First-principles data

Q: What does DFT (PBEsol) give for a CuGa$_{2}$N$_{4}$Si(11-20) slab (P-6m2) (thickness t = 6.4 Å)?
A: The E$_{vac}$ − E$_{F}$ is 5.34 eV.